Computed values

A Ga atom (neighbours O at 1.83, 1.90, 2.01, 2.03 and 2.07 Å; nearest metal Ga at 2.98 Å; 2.09 Å from the defect) at an O vacancy (charge +1; the missing O was bonded to 1 In and 3 Ga; nearest metals Ga at 2.1 Å, In at 2.1 Å, Ga at 2.2 Å, Ga at 2.4 Å and Ga at 3.2 Å) in a-InGaO (In:Ga = 1:2) was studied in HSE06 on r2SCAN geometries (remark: a learned potential made the glass; it may ionize in a larger cell; this form is never the stable one in HSE06), where its s-orbital spin population in the atom's PAW sphere equals 0.007 electrons, its atomic p spin population (PAW sphere) equals 0.006 electrons and its d-orbital spin population in the atom's PAW sphere equals 0.001 electrons.

Within LAK on r2SCAN geometries, an In atom (neighbours O at 2.00, 2.06, 2.17, 2.18 and 2.24 Å; nearest metal Zn at 3.09 Å; 4.73 Å from the defect) at an O vacancy holding two H (charge +1; as H2; the missing O was bonded to 2 In and 1 Ga; nearest metals In at 2.1 Å, Ga at 2.3 Å, In at 3.0 Å, Ga at 3.7 Å and Ga at 3.8 Å) in non-crystalline InGaZnO4 (remark: a learned potential made the glass; it may ionize in a larger cell; this form is never the stable one in HSE06) is found to have a s-orbital spin population in the atom's PAW sphere of 0.005 electrons, an atomic p spin population (PAW sphere) of 0.000 electrons and a d-orbital spin population in the atom's PAW sphere of 0.000 electrons.

An O atom (neighbours Ga at 1.85 Å (which has 2 O), Ga at 1.88 Å (5 O), Ga at 1.93 Å (5 O); 3.0 Å from the defect) at an O vacancy holding one H (charge 0; as H on metal; the missing O was bonded to 3 Ga; nearest metals Ga at 1.8 Å, Ga at 2.1 Å, Ga at 2.3 Å, Ga at 3.2 Å and Ga at 3.3 Å) in amorphous In-Ga oxide (In:Ga = 1:5) was studied in HSE06 on r2SCAN geometries (remark: a learned potential made the glass; it may ionize in a larger cell; this form is never the stable one in HSE06), where its s-orbital spin population in the atom's PAW sphere equals 0.008 electrons and its atomic p spin population (PAW sphere) equals 0.048 electrons.

An In atom (neighbours O at 2.09, 2.11, 2.16, 2.18 and 2.27 Å; nearest metal Ga at 2.97 Å; 3.97 Å from the defect) at an O vacancy holding one H (charge 0; as H on metal; the missing O was bonded to 1 In, 1 Ga and 1 Zn; nearest metals In at 2.0 Å, Zn at 2.1 Å, Ga at 2.5 Å, Ga at 3.2 Å and Zn at 3.5 Å) in amorphous indium gallium zinc oxide with an atomic ratio of In:Ga:Zn = 1:2:1 was studied in r2SCAN meta-GGA (remark: a learned potential made the glass; this form is never the stable one in HSE06), where its s-orbital spin population in the atom's PAW sphere equals -0.002 electrons, its atomic p spin population (PAW sphere) equals -0.002 electrons and its d-orbital spin population in the atom's PAW sphere equals 0.000 electrons.